Calculated properties

We ran r²SCAN+rVV10 on NbPd3Se4 (P-43m) and found that its cell volume per atom is 24.3 Å³/atom.

When Ba4U3S10 (I4/mmm) is calculated with r²SCAN+rVV10, the cell volume per atom is 29.6 Å³/atom.

We ran r²SCAN+rVV10 on C17H18FeO (P1) and found that its cell volume per atom is 8.5 Å³/atom.

When LaMgAl (Imma) is calculated with DFT (r2SCAN), the cell volume per atom is 24.8 Å³/atom.

We ran DFT (r2SCAN) on Ca3Pd8Pt (R-3m) and found that its cell volume per atom is 18.3 Å³/atom.

We ran DFT (r2SCAN) on Na3AuO3 (P42/mnm) and found that its cell volume per atom is 14.1 Å³/atom.

When Mg3Au12Ga (P4/mmm) is calculated with DFT (r2SCAN), the cell volume per atom is 17.3 Å³/atom.

When Ti6InSb (Pm-3) is calculated with DFT (r2SCAN), the cell volume per atom is 18.2 Å³/atom.

When Sc5Hf5Si6 (Amm2) is calculated with DFT (r2SCAN), the cell volume per atom is 19.0 Å³/atom.

When Ca8PtAg2 (C2/m) is calculated with DFT (r2SCAN), the cell volume per atom is 30.9 Å³/atom.

When Sc5GaSb2 (I4/mcm) is calculated with DFT (r2SCAN), the cell volume per atom is 22.0 Å³/atom.

When Tl2CrPaS4 (P2/m) is calculated with DFT (r2SCAN), the cell volume per atom is 24.5 Å³/atom.